Calculated properties

| crystal | case | method | remark | transition-state energy (relative to the separated reactants) [eV] | reverse barrier (from the adsorbed products) [eV] | overall barrier (largest rise from any state to a later one, desorption included) [eV] |
|---|---|---|---|---|---|---|
| hydroxylated α-cristobalite SiO2(101) with 4.9 single silanols per nm² | reaction O-AlMe2* + H2O + H2O → O-AlMe(OH)* + CH4 + H2O (co-reactant's ligand exchange; following O-H* + AlMe3 → O-AlMe2* + CH4; the grafted Al is bonded to one O and one OH of the surface), A = 1.63 nm² per surface cell | r2SCAN+rVV10 | this method missed its lab check on barriers | -0.91 | 1.37 | 0.66 |